DFT results

- regular C-C bond with added 2 H near the interface of SiO2 on the polar faces of 4H-SiC (model 4), 1.1 Å inside 4H-SiC from interface 1, SiO2/4H-SiC on the (0001) Si face: HISS (remark: one site in one model; one charge is only metastable; the defect moves or rebonds away from this site; the same calculation in HSE06 missed its lab check) transition level above valence band of 4H-SiC (0/-1) 4.86 eV, transition level above valence band of 4H-SiC (0/-2) 3.97 eV